Simulation summary

Experimentally, TaC (phase not stated) has a mean surface energy of 1.29 J/m² (1373 K). Within DFT (PBEsol), TaC (10-10) (P63mc, hexagonal) (8.8 Å thick film) is found to have a surface energy of 2.19 J/m2. Measurements on Ag (Fm-3m) find a mean surface energy of 1.14 J/m². The (110) surface of Ag (Fm-3m) (7.2 Å film) was studied in DFT (PBE), where its surface energy equals 0.88 J/m2. Within DFT (PBEsol), Al2PtCo (001) (P21, monoclinic) (14.2 Å thick film) is found to have a surface energy of 2.40 J/m2. Within DFT-LDA, Ge3C (11-20) (P3m1, trigonal) (5.3 Å thick film) is found to have a surface energy of 0.80 J/m2. Within PBE+D3(BJ), the (11-20) surface of NaLiCl2 (R-3m) (11.3 Å film) (remark: doubtful: it includes the strain energy of another functional's geometry) is found to have a surface energy of 0.50 J/m2. cubic AlSb (110) (6.5 Å thick film) was studied in LAK, where its surface energy equals 0.70 J/m2. Within r2SCAN+D4, ordered CdS0.5Se0.5 (11-20) (P3m1, trigonal) (8.6 Å thick film) (remark: doubtful: it includes the strain energy of another functional's geometry) is found to have a surface energy of 0.43 J/m2. The (010) surface of GaAl2Bi3 (Imm2) (20.2 Å film) was studied in rev-vdW-DF2 (remark: doubtful: it includes the strain energy of another functional's geometry), where its surface energy equals 0.53 J/m2. Within SevenNet-l3i5 (machine-learned potential), PtTiSi2 (100) (Pmn21, orthorhombic) (8.1 Å thick film) is found to have a surface energy of 0.96 J/m2. Within PET-OMat-S (machine-learned potential), a (110)-oriented surface of hawleyite (CdS) (6.2 Å thick film) is found to have a surface energy of 0.38 J/m2. B19 AuTi martensite (110) (7.3 Å thick film) was studied in DFT (PBE) (remark: doubtful: it includes the strain energy of another functional's geometry), where its surface energy equals 1.47 J/m2. Within r2SCAN meta-GGA, BiSeCl (001) (Pnma, orthorhombic) (7.8 Å thick film) (remark: doubtful: it includes the strain energy of another functional's geometry) is found to have a surface energy of 0.10 J/m2. Within DFT (PBEsol), β-Pd2As (10-10) (11.6 Å thick film) is found to have a surface energy of 1.01 J/m2. In experiments on Si3N4 (phase not stated), the mean surface energy is 1.8 J/m² (powder, clean, not oxidised). Within DFT (PBEsol), β-Si3N4 (0001) (5.8 Å thick film) is found to have a surface energy of 2.79 J/m2. Within r2SCAN meta-GGA, wurtzite-derived ZnSiN2 (100) (10.5 Å thick film) is found to have a surface energy of 2.15 J/m2. The (010) surface of orthorhombic PtSi (Pnma) (7.2 Å film) was studied in DFT-LDA (remark: doubtful: it includes the strain energy of another functional's geometry), where its surface energy equals 1.96 J/m2. Within DFT (PBEsol), the (100) surface of La2Ni2In (P4/mbm) (11.3 Å film) is found to have a surface energy of 1.22 J/m2. Experimentally, Cu (fcc, Fm-3m) has a mean surface energy of 1.75 J/m². Within WC, fcc Cu (110) (5.0 Å thick film) (remark: doubtful: it includes the strain energy of another functional's geometry) is found to have a surface energy of 1.86 J/m2. TaLaBa2O6 (010) (C2/m, monoclinic) (9.2 Å thick film) was studied in SevenNet-0 (machine-learned potential), where its surface energy equals 1.00 J/m2. VHfO4 (010) (Cmmm, orthorhombic) (9.9 Å thick film) was studied in PET-OMat-S (machine-learned potential), where its surface energy equals 0.88 J/m2. AuScSi (11-20) (P-6m2, hexagonal) (8.4 Å thick film) was studied in r2SCAN meta-GGA, where its surface energy equals 1.62 J/m2. Cu3Ni (010) (C2/m, monoclinic) (5.0 Å thick film) was studied in MACE-MPA-0 (machine-learned potential), where its surface energy equals 1.71 J/m2. Within DFT (PBE), GaAu (001) (Pnma, orthorhombic) (9.7 Å thick film) is found to have a surface energy of 0.77 J/m2. AlGaIn2Sb4 (010) (Cm, monoclinic) (4.5 Å thick film) was studied in r2SCAN+D3(BJ) (remark: doubtful: it includes the strain energy of another functional's geometry), where its surface energy equals 0.52 J/m2. ordered In0.5Ga0.5Sb (11-20) (P3m1, trigonal) (6.8 Å thick film) was studied in PET-MAD-S 1.6 (machine-learned potential), where its surface energy equals 0.45 J/m2. In experiments on Y2O3 (cubic, Ia-3), the mean surface energy is 1.66 J/m² (surface enthalpy). Within DFT-LDA, Y2O3 (0001) (R-3c, rhombohedral) (12.5 Å thick film) (remark: doubtful: it includes the strain energy of another functional's geometry) is found to have a surface energy of 1.73 J/m2. Within DFT (PBE), the (010) surface of Ge2SiN4 (P21/m) (4.6 Å film) (remark: doubtful: it includes the strain energy of another functional's geometry) is found to have a surface energy of 2.26 J/m2. Within DFT (PBEsol), PtNi (10-10) (R-3m, rhombohedral) (5.4 Å thick film) (remark: doubtful: it includes the strain energy of another functional's geometry) is found to have a surface energy of 2.56 J/m2. Within DFT-LDA, Al2CaSi2 (11-20) (P-3m1, trigonal) (6.2 Å thick film) (remark: doubtful: it includes the strain energy of another functional's geometry) is found to have a surface energy of 1.12 J/m2. Within CHGNet 0.3.0 (machine-learned potential), the (100) surface of HfZrO4 (Cmmm) (3.4 Å film) is found to have a surface energy of 1.64 J/m2. The (110) surface of BaSrO2 (P4/mmm) (13.6 Å film) was studied in optB88-vdW (remark: doubtful: it includes the strain energy of another functional's geometry), where its surface energy equals 0.56 J/m2. PdCo (10-10) (R-3m, rhombohedral) (4.6 Å thick film) was studied in DFT (PBE) (remark: doubtful: it includes the strain energy of another functional's geometry), where its surface energy equals 1.85 J/m2.